At the GGA-PBEsol level, tetragonal La6YTh (space group P4/mmm) shows a clean-limit coherence length of 16 nm, a λ⟨ω²⟩ of 91 meV², a Fermi-surface variation of the superconducting energy gap Δ of 23 %, a λL (clean limit) of 83 nm and an ω_log of 7.0 meV.
According to r2SCAN, averaged at 300 K, orthorhombic Ca2TiO4 (space group Pmc2_1) has a mean hole effective mass mh* of 7.21 m_e.
According to r2SCAN+U, orthorhombic Sr2Fe2F10·H2O (space group Cmce) has a magnetic moment per atom of 0.00 μB/atom.
At the r2SCAN's bands fitted to HSE06's (with spin-orbit coupling) level, hexagonal LiH (space group P6_3/mmc) (temperature: 600, bands: hse06, carriers: holes, doping: 20) shows a HSE06 band gap of the underlying bands, including spin–orbit coupling of 4.63 eV.
According to HSE, BaSrS2 (space group R-3m) has a volume of 30.1 Å^3/atom.
According to HSE, monoclinic TbBiNb2O8 (space group P2) (remark: 4f levels left out) has a calculated minimum direct band gap of 3.83 eV.
According to r²SCAN, hexagonal Sr2ZnSiC6 (space group P-6m2) has a total solar absorptance of a smooth, flat surface of 57 %, a plasmonic figure of merit −ε′/ε″ at 800 nm of 0.00, a R(800 nm) of 34 %, a light transmittance τv of a layer of thickness 10 nm under daylight illumination of 44 % and a variation of reflectance R with polarisation at 800 nm of 11 points.
At the r2SCAN, at 300 K with vibrations level, rhombohedral LiSn3 (space group R-3m) shows an equilibrium volume at room temperature (r2SCAN + phonons) of 30.20 Å^3/atom.